First-principles data

* Br6 Na2 Pd1 (No. 14): HSE06 calculated energy gap 1.85 eV
* Bi8 Ge7 Hg1 Se20 (No. 156): HSE06 calculated energy gap 0.86 eV
* Hg6 Te1 Tl2 (No. 15): HSE06 calculated energy gap 0.11 eV
* F4 Li2 Zn1 (No. 91): PBE0 calculated energy gap 8.45 eV
* In2Te5(II) (No. 15): HSE06 calculated energy gap 1.36 eV
* ZnWO4 (P2/c): evGW0 calculated energy gap 4.89 eV
* Al5 Sb3 Te3 (No. 8): DD-r2SCANH with spin-orbit coupling calculated energy gap 1.78 eV
* Ba1 Bi1 La1 O6 Sr1 (No. 7): HSE06 calculated energy gap 3.68 eV